GGA-PBEsol predicts that SrVFeP2 (I-4m2) has a net spin moment of 0.21 Bohr magnetons per atom.
SCAN gives BaCaRuAlO6 (F-43m) (remark: not the ground state) a net spin moment of 0.30 Bohr magnetons per atom.
r²SCAN predicts that Sc$_{2}$Fe$_{2}$CSn$_{2}$ (C2/m) (ferromagnetic configuration) has a net spin moment of 0.77 Bohr magnetons per atom.
rev-vdW-DF2 predicts that V$_{4}$O$_{9}$ (Pnma) has a net spin moment of 0.15 Bohr magnetons per atom.
GGA-PBEsol gives Fe$_{3}$Si$_{2}$ (R$\bar{3}$m) a net spin moment of 0.92 Bohr magnetons per atom.
PBEsol+SOC gives HCoOCl (P6$_{3}$mc) (moments aligned in the same direction) a net spin moment of 0.75 Bohr magnetons per atom.
TASK gives CoPt$_{4}$Ni$_{3}$ (I4/mmm) a net spin moment of 0.82 Bohr magnetons per atom.
r²SCAN gives AgMnTiS4 (Imma) (-3% biaxial strain in the (001) plane) a net spin moment of 0.00 Bohr magnetons per atom.